Ti6MnGe2 [P-62m] by r²SCAN -> per-atom electron population of the occupied Ti(3d) states 2.9, band center ε_3d − EF of occupied Ti states -1.40 eV, per-atom electron population of the occupied Mn(3d) states 5.9, band center ε_3d − EF of occupied Mn states -2.12 eV, per-atom electron population of the occupied Ge(4s) states 1.4, band center ε_4s − EF of occupied Ge states -8.98 eV
Cu2BS3 [Cmc21] by r²SCAN -> per-atom electron population of the occupied Cu(3d) states 9.6, band center ε_3d − EF of occupied Cu states -2.29 eV, per-atom electron population of the occupied B(2p) states 2.3, per-atom electron population of the occupied S(3p) states 4.6, band center ε_3p − EF of occupied S states -4.08 eV
BiCuOS [C2221] by r²SCAN -> per-atom electron population of the occupied O(2p) states 4.9, occupied O 2p band centre relative to the VBM -4.16 eV, per-atom electron population of the occupied S(3p) states 4.9, occupied S 3p band centre relative to the VBM -2.84 eV
Ca3GaBi3 [Pnma] by r2SCAN+rVV10 -> per-atom electron population of the occupied Ga(4s) states 1.2, band center ε_4s − EF of occupied Ga states -6.84 eV, per-atom electron population of the occupied Ga(4p) states 2.1, per-atom electron population of the occupied Bi(6s) states 1.8, band center ε_6s − EF of occupied Bi states -10.86 eV, per-atom electron population of the occupied Bi(6p) states 4.4
YCuAuSi2 [I-4m2] by r²SCAN -> per-atom electron population of the occupied Y(4d) states 2.3, band center ε_4d − EF of occupied Y states -3.01 eV, per-atom electron population of the occupied Cu(3d) states 9.7, band center ε_3d − EF of occupied Cu states -3.63 eV, per-atom electron population of the occupied Au(5d) states 9.5, band center ε_5d − EF of occupied Au states -6.21 eV
HfTi2Ni3PdAs4 [Pm] by r²SCAN -> per-atom electron population of the occupied Hf(5d) states 3.2, band center ε_5d − EF of occupied Hf states -3.31 eV, per-atom electron population of the occupied Ti(3d) states 2.9, band center ε_3d − EF of occupied Ti states -2.30 eV, per-atom electron population of the occupied Ni(3d) states 8.9, band center ε_3d − EF of occupied Ni states -2.27 eV
PrAuSb2 [P4/nmm] by r2SCAN+rVV10 -> per-atom electron population of the occupied Sb(5p) states 3.5, band center ε_5p − EF of occupied Sb states -2.92 eV
CeNiRu2B2 [Cmmm] by r²SCAN -> per-atom electron population of the occupied Ce(5d) states 2.3, band center ε_5d − EF of occupied Ce states -2.92 eV, per-atom electron population of the occupied Ce(4f) states 1.1, band center ε_4f − EF of occupied Ce states -0.91 eV, per-atom electron population of the occupied Ni(3d) states 8.7, band center ε_3d − EF of occupied Ni states -2.42 eV
Cm2GeMoO8 [I-4] by r²SCAN -> Cm 6d orbital occupancy per atom 1.1, centre of the filled Cm 6d band with respect to the valence band maximum -3.47 eV, Cm 5f orbital occupancy per atom 7.1, centre of the filled Cm 5f band with respect to the valence band maximum -0.63 eV, per-atom electron population of the occupied Ge(4s) states 0.6, occupied Ge 4s band centre relative to the VBM -6.68 eV
Cs3Sn4Br12 [Im-3m] by r2SCAN+rVV10 -> per-atom electron population of the occupied Cs(5p) states 6.0, band center ε_5p − EF of occupied Cs states -8.23 eV, per-atom electron population of the occupied Sn(5s) states 1.8, band center ε_5s − EF of occupied Sn states -5.78 eV, per-atom electron population of the occupied Sn(5p) states 1.6, per-atom electron population of the occupied Br(4p) states 5.4
La4TiN5 [I4] by r²SCAN -> per-atom electron population of the occupied N(2p) states 4.0, band center ε_2p − EF of occupied N states -2.98 eV
LaOs4Sb12 [Im-3] by r²SCAN -> per-atom electron population of the occupied Sb(5s) states 1.6, band center ε_5s − EF of occupied Sb states -9.06 eV, per-atom electron population of the occupied Sb(5p) states 3.2, band center ε_5p − EF of occupied Sb states -2.84 eV